compound  case  method  remark  lower limit of log10 of the uptake rate on oxidised TiN over that on SiO2 (150 °C)  upper limit of log10 of the uptake rate on oxidised TiN over that on SiO2 (150 °C)
TiN(111) having a complete layer of O at the next N positions with H on one O in three, as against amorphous SiO2 with 4.1 OH/nm²  initial uptake of tricarbonyl(trimethylenemethane)ruthenium after the inhibitor acetic acid (100 Pa; a layer with a one-molecule gap in each cell wherever it stays), precursor partial pressure 10 Pa  transition-state theory on rev-vdW-DF2//r²SCAN+rVV10 (no better than guessing on published processes)  this method missed its lab check on sticking probabilities; first steps on ideal surfaces, not a film's selectivity; one patch of a glass that a learned potential made; the limits are for a further step that takes 1 s or no time; the reference surface relaxed to a lower form; the slab has a lower form; this approach missed its lab check on selectivity; uptake on oxidised TiN is rough  -1.3  0.1